First-principles data

monoclinic HfO$_{2}$ (P2$_{1}$/c), Mo$_{i}$ center, total magnetization (μB): 0 for q = +6, 1 for q = +5; r2SCAN (remark: an unsure charge correction; one charge would lose its carrier to a band; such values missed their lab check); PL FWHM (0 K, electron capture, initial charge +6): 0.49 eV
β-Ga$_{2}$O$_{3}$ (C2/m), Ag$_{Ga}$ center, gallium site having 6 oxygen neighbours, mean distance 2.00 Å, excess of spin-up over spin-down worth 2 μB at charge 0 and 1 μB at charge -1; HISS (remark: the host also self-traps holes; such values missed their lab check); photoluminescence linewidth at 0 K for recombination of a valence-band hole with the defect in charge state -1: 0.52 eV
indium gallium zinc oxide InGaZnO$_{4}$ (P2/m), (Sn$_{Ga}$–V$_{O}$) defect complex, with an ordered cation distribution, O site with local environment 2 Ga + 2 Zn, mean neighbour distance 1.99 Å, net spin moment 0 μB when the charge is +3 and 1 μB when it is +2, in a metastable geometry when it is +3; r2SCAN (remark: one charge is never the lowest (negative U); the pair isn't bound at some charges; one charge would lose its carrier to a band; such values missed their lab check); PL FWHM (0 K, electron capture, initial charge +3): 0.41 eV
low quartz (SiO$_{2}$), (F$_{i}$–H$_{i}$) defect complex, total magnetization (μB): 1 for q = -1, 0 for q = -2; HSE06 (remark: one charge is never the lowest (negative U); the pair isn't bound at some charges; such values missed their lab check); photoluminescence linewidth at 0 K for recombination of a valence-band hole with the defect in charge state -2: 0.68 eV
zinc-blende SiGe, (V$_{Si}$–F$_{i}$) defect complex, ordered compound, not a random alloy, M$_{tot}$(q = 0) = 1 μB, M$_{tot}$(q = -1) = 2 μB; DD-r2SCAN (remark: the same atoms are lower as another defect; the spin is unsure; such values missed their lab check); PL FWHM (0 K, electron capture, initial charge 0): 0.10 eV
4H-SiC (P6$_{3}$mc), Pt$_{Si}$ center, Si_h site, net magnetic moment 1 μB when the charge is +1 and 2 μB when it is 0; HSE06 (remark: the spin is unsure; such values missed their lab check); PL FWHM (0 K, electron capture, initial charge +1): 0.34 eV; photoluminescence linewidth at 0 K for recombination of a valence-band hole with the defect in charge state 0: 0.33 eV
hexagonal La$_{2}$O$_{3}$, Mn$_{La}$ center, total magnetization (μB): 2 for q = +4, 1 for q = +3; DD-r2SCAN (remark: the spin is unsure; may be a broken-symmetry spin state; such values missed their lab check); PL FWHM (0 K, electron capture, initial charge +4): 0.46 eV
hafnium zirconium oxide HfZrO$_{4}$ (Pc), Y$_{Hf}$ center, μ$_{tot}$(q = +1) = 2 μB, μ$_{tot}$(q = 0) = 1 μB, q = 0 in a metastable atomic configuration; HISS (remark: the same atoms are lower as another defect; such values missed their lab check); PL FWHM (0 K, electron capture, initial charge +1): 0.56 eV
α-Al$_{2}$O$_{3}$, Se$_{O}$ center, total magnetization (μB): 1 for q = +1, 0 for q = 0; HISS (remark: one charge is never the lowest (negative U); such values missed their lab check); PL FWHM (0 K, electron capture, initial charge +1): 0.75 eV; photoluminescence linewidth at 0 K for recombination of a valence-band hole with the defect in charge state 0: 0.71 eV
gallium nitride GaN, Re$_{Ga}$ center, total magnetization (μB): 1 for q = +3, 2 for q = +2; HSE06 (remark: such values missed their lab check); PL FWHM (0 K, electron capture, initial charge +3): 0.45 eV
diamond (C), F$_{C}$ center, total magnetization (μB): 2 for q = -1, 1 for q = -2; DD-r2SCAN (remark: such values missed their lab check); photoluminescence linewidth at 0 K for recombination of a valence-band hole with the defect in charge state -2: 0.18 eV
wurtzite AlN (P63mc), Ni on Al's site, net spin 3 μB at charge 0 and 2 μB at charge -1; HSE06 (remark: such values missed their lab check); PL FWHM (0 K, electron capture, initial charge 0): 0.57 eV; photoluminescence linewidth at 0 K for recombination of a valence-band hole with the defect in charge state -1: 0.55 eV
monoclinic ZrO$_{2}$, Li$_{Zr}$ center, total magnetization (μB): 1 for q = 0, 0 for q = -1; HSE06 (remark: such values missed their lab check); PL FWHM (0 K, electron capture, initial charge 0): 0.60 eV
zinc oxide ZnO, Ag$_{Zn}$ center, total magnetization (μB): 1 for q = 0, 0 for q = -1; DD-r2SCAN (remark: such values missed their lab check); PL FWHM (0 K, electron capture, initial charge 0): 0.48 eV; photoluminescence linewidth at 0 K for recombination of a valence-band hole with the defect in charge state -1: 0.40 eV
β-Si3N4 (P63/m), interstitial Ag, net spin 0 μB at charge +1 and 1 μB at charge 0; r2SCAN (remark: such values missed their lab check); photoluminescence linewidth at 0 K for recombination of a valence-band hole with the defect in charge state 0: 0.60 eV
Ge, Co$_{Ge}$ center, total magnetization (μB): 2 for q = -1, 3 for q = -2; r2SCAN (remark: depends on the cell's size; this level is far from its measurements; such values missed their lab check); PL FWHM (0 K, electron capture, initial charge -1): 0.05 eV
Si, (Pt$_{Si}$–Sn$_{Si}$) defect complex, total magnetization (μB): 1 for q = +1, 0 for q = 0; HISS (remark: the spin is unsure; such values missed their lab check); PL FWHM (0 K, electron capture, initial charge +1): 0.13 eV; photoluminescence linewidth at 0 K for recombination of a valence-band hole with the defect in charge state 0: 0.11 eV